Simulation summary

Within PBEsol ΔSCF on r²SCAN+rVV10 geometries, a Cl atom (bonded to Al, and to Hf of the surface; one of 2 alike) of intact adsorbed AlCl3 on fluorinated (001) surface of monoclinic HfO2 with a bridging F coverage of 7.6 nm⁻² (adsorption density 0.95 nm⁻²) (remark: its lab check passed, but had no case like this; one of several forms of this termination; the surface is metastable, as it has a lower form) is found to have a Cl 2p3/2 BE (vs. E_vac of the adsorbate-free surface, one-point calibration to experiment) of 204.81 eV. Within RPBE ΔSCF on r²SCAN+rVV10 geometries, a Cl atom (in Cl4W; bonded to W, and to Ir of the surface; one of 3 alike) of the adsorbed product of the step WCl5 → WCl4* + Cl* on clean Ir(111) (adsorption density 0.98 nm⁻²) (remark: its lab check passed, but had no case like this; the product may have lower forms) is found to have a Cl 2p3/2 core-level binding energy (CLBE, Fermi-level reference, aligned to one measured peak) of 198.68 eV.